DFT results

LDA gives tetragonal TaMnO₂F₄ (P4/mmm, #123) (periodic 1/1 multilayer) (remark: doubtful: it includes the strain energy of another functional's geometry) a formation energy from the elements of -2.8 eV per atom.
LDA predicts that monoclinic ordered Hf₀.₅Zr₀.₅RuN₂ (P2/m, #10) (remark: doubtful: the gap is so narrow that the bands may be inverted) has a hole effective mass mh* harmonically averaged over directions of 0.647 m0.